Li2MgCl2Br2 [Cmmm] was studied in PBEsol+D3(BJ) (remark: doubtful), where its direction-averaged hole mass mh (harmonic mean) equals 0.768 m_0.
strontium calcium oxide (SrCa5O6) [C2/m, No. 12] was studied in DFT (PBEsol), where its direction-averaged hole mass mh (harmonic mean) equals 0.824 m_0, its Hill-averaged shear modulus GH equals 74.76 GPa, its modulus of elasticity (Hill average) equals 183.0 GPa, its Poisson's ratio (Voigt–Reuss–Hill average) equals 0.224 and its vL (polycrystal) equals 7.468 km s⁻¹.